Calculated properties

the bands' velocities (r2SCAN, with PBEsol's spin-orbit correction) run on ThCoC₂ (Amm2, no. 38) finished: plasma energy ħω_p calculated with r2SCAN, including any SOC shift = 3.00 eV
phonons alone in r2SCAN, at 300 K run on MoPd8 (I4/mmm) finished: electron λ_mfp (300 K, r2SCAN, any SOC correction applied) = 7.9 nm, resistivity due to phonon scattering at 300 K, calculated with the r2SCAN functional and any correction for spin-orbit interaction = 17.28 uOhm cm
r²SCAN run on Ag₄TeSe₅ (P1, no. 1) finished: atomic volume = 25.6 Å^3/atom
Meep, on r2SCAN run on YScS₂ (R3̄m, no. 166) finished: wire-grid polarizer extinction ratio at 365 nm = 1.4 dB, wire grid polarizer transmission (365 nm) = 74 %
the Bethe-Salpeter equation for an X-ray absorption spectrum (on r2SCAN's bands) run on Ag2CdSiTeS3 (Cm) finished: S K-edge XANES first-peak cross section (BSE) = 0.26 Mb
a photodiode's simulation (drift-diffusion, with HSE06's gap and carriers and r2SCAN+rVV10's spectrum) run on Cd2ZnSe3 (Imm2) finished: quantum efficiency η at λ = 850 nm = 0.00 %
DD-r2SCANH run on TmVO₄ (I4₁/amd, no. 141) (remark: 4f levels left out) finished: minimum direct energy gap less the fundamental gap with the dielectric-dependent hybrid DD-r²SCANH = 0.00 eV
r2SCAN+rVV10 run on Ba2GeP2 (P21/c) finished: heat of formation = -1.07 eV atom⁻¹
Meep, on r2SCAN run on Y₅Ge₂Te₂ (Cmce, no. 64) finished: wire-grid polarizer extinction ratio at 365 nm = 21.1 dB, wire grid polarizer transmission (365 nm) = 67 %
HSE run on BiInTe₂ (R3̄m, no. 166) finished: calculated density = 7.12 g/cm3, E_compound − E_competing phases = 65 meV per atom
r²SCAN run on (310)-oriented Cu₅Sn surface (C2/m, no. 12) finished: surface energy σ = 1.09 J m⁻²
PBEsol, for the best-conducting or the mean polarisation run on TiVC2 (R-3m), wavelength: 633, thickness: 10 (remark: above a zero of ε1 at 1.15 eV that is too damped to count) finished: first plasmon energy E_p (best-conducting or mean polarisation) = 12.07 eV